At the DFT (PBEsol) level, KRhSe2 (R3m) shows a volume of 22.4 Å³/atom.

At the hybrid DFT (HSE06) level, Si_{C} in Ta3Al2C (P4132) (1/4 substitution) shows a substitutional energy of 2.68 eV.

According to SevenNet-l3i5 (machine-learned potential), SrYAu2Zn2 (C2/m) has a volume of 23.5 Å³/atom.

At the DFT (LDA) level, Se_{Ag} in delafossite silver indium oxide (R-3m) (1/16 substitution) (remark: doubtful: the moment doesn't fit the electron count, so bands are partly filled on this k-mesh) shows a net spin magnetisation per cell of 1.122 Bohr magnetons and a highest spin moment of any atom of 0.313 Bohr magnetons.

At the PET-OMat-S (machine-learned potential) level, the (110) surface of Zr5Ru4Ni (P4/mmm) (9.1 Å film) shows a surface energy of 1.75 J/m2.

According to hybrid DFT (HSE06), Ba2ZnBi2 (Cmc21) has an E_form of -0.87 eV/atom.

According to r2SCAN+rVV10, neutral V_{H} in a sheet of YHBrI (calculated in a cell of 36 atoms) has a calculated width of the largest electronic gap close to EF of 2.058 eV and a calculated HOMO-LUMO energy gap ΔEHL of 0.963 eV.

According to DFT (LDA), neutral V_{As} (site 3 of 3) in ordered Ga0.75Al0.25As0.375Sb0.625 (Pm) (32-atom simulation cell, with respect to the elemental phases) (remark: doubtful: it includes the strain energy of another functional's geometry) has a defect formation enthalpy ΔHf of 3.58 eV.